First-principles data

| Compound | Space group | Theory | Remark | Result | lab value |
|---|---|---|---|---|---|
| Hf2Ni2IrPt3 | Cmmm | r²SCAN | - | largest atomic magnetic moment 0.23 Bohr magnetons; saturation magnetization 0.05 T; absolute spin polarisation at the Fermi level 61 %; energy gain of the FM state over the most stable alternative spin configuration 6 meV per magnetic atom | - |
| LiEu2Pt3 | R-3m | r²SCAN | - | largest atomic magnetic moment 6.81 Bohr magnetons; saturation magnetization 1.44 T; absolute spin polarisation at the Fermi level 29 %; energy gain of the FM state over the most stable alternative spin configuration 23 meV per magnetic atom | - |
| Sc2ZrSi2 | P4/mbm | r²SCAN | - | largest atomic magnetic moment 0.27 Bohr magnetons; saturation magnetization 0.00 T; absolute spin polarisation at the Fermi level 0.0 %; energy gain of the FM state over the most stable alternative spin configuration -5 meV per magnetic atom | - |
| USbN | I4/mmm | r2SCAN+rVV10 | - | largest atomic magnetic moment 1.63 Bohr magnetons; saturation magnetization 0.00 T; absolute spin polarisation at the Fermi level 0.0 %; energy gain of the FM state over the most stable alternative spin configuration -11 meV per magnetic atom | - |
| NaGdTiGeO6 | Pc | r2SCAN+U | the magnetic order is undecided | largest atomic magnetic moment 6.87 Bohr magnetons; saturation magnetization 0.76 T; energy gain of the FM state over the most stable alternative spin configuration 0.0 meV per magnetic atom | - |
| V4BeSiSb2 | I4/mcm | r²SCAN | - | largest atomic magnetic moment 1.75 Bohr magnetons; saturation magnetization 0.00 T; absolute spin polarisation at the Fermi level 0.0 %; energy gain of the FM state over the most stable alternative spin configuration -118 meV per magnetic atom | - |
| LaFeNi8Cu4 | I4/mcm | r²SCAN | - | largest atomic magnetic moment 2.87 Bohr magnetons; saturation magnetization 0.44 T; absolute spin polarisation at the Fermi level 49 %; energy gain of the FM state over the most stable alternative spin configuration 8 meV per magnetic atom | - |
| K2MnF4 | I4/mmm | r2SCAN+U | - | largest atomic magnetic moment 4.22 Bohr magnetons; saturation magnetization 0.00 T; energy gain of the FM state over the most stable alternative spin configuration -25 meV per magnetic atom | ordered moment = 4.5 μB (tetragonal, for Mn, neutron diffraction) |
| K2ReH6 | Fm-3m | PBE | - | largest atomic magnetic moment 1.08 Bohr magnetons; saturation magnetization 0.00 T; energy gain of the FM state over the most stable alternative spin configuration -1 meV per magnetic atom | - |
| CeCr3Re4O12 | Im-3 | r2SCAN+U | the magnetic order is undecided | largest atomic magnetic moment 3.10 Bohr magnetons; saturation magnetization 0.25 T; absolute spin polarisation at the Fermi level 1 %; energy gain of the FM state over the most stable alternative spin configuration -87.3 meV per magnetic atom | - |
| MgCo2V2O8 | C2/m | r2SCAN+U | the magnetic order is undecided | largest atomic magnetic moment 2.59 Bohr magnetons; saturation magnetization 0.00 T; energy gain of the FM state over the most stable alternative spin configuration -1 meV per magnetic atom | - |
| YMn6Sn5Ge | P-6m2 | r²SCAN | - | largest atomic magnetic moment 3.58 Bohr magnetons; saturation magnetization 0.00 T; absolute spin polarisation at the Fermi level 0.0 %; energy gain of the FM state over the most stable alternative spin configuration -23 meV per magnetic atom | - |
| MnCoRhSi | F-43m | r²SCAN | - | largest atomic magnetic moment 3.46 Bohr magnetons; saturation magnetization 1.20 T; absolute spin polarisation at the Fermi level 96 %; energy gain of the FM state over the most stable alternative spin configuration 203 meV per magnetic atom | - |
| Mn3Co6Ge2Te | Immm | r²SCAN | - | largest atomic magnetic moment 3.39 Bohr magnetons; saturation magnetization 1.35 T; absolute spin polarisation at the Fermi level 100 %; energy gain of the FM state over the most stable alternative spin configuration 141 meV per magnetic atom | - |
| FeThS3 | Cmcm | r2SCAN+rVV10 | - | largest atomic magnetic moment 3.32 Bohr magnetons; saturation magnetization 0.00 T; energy gain of the FM state over the most stable alternative spin configuration -82 meV per magnetic atom | - |
| KNi2O4 | Pmmn | r2SCAN+rVV10 | the magnetic order is undecided | largest atomic magnetic moment 0.81 Bohr magnetons; saturation magnetization 0.14 T | - |